Calculated properties

Q: What does r²SCAN give for Ca2Mg10AlIn2Ga (C2) (remark: doubtful: the cell and its end members may not have kept one structure)?
A: The mixing enthalpy with respect to C2/c CaMg<sub>5</sub>InGa and C2/c CaMg<sub>5</sub>AlIn is 3.209 meV atom⁻¹.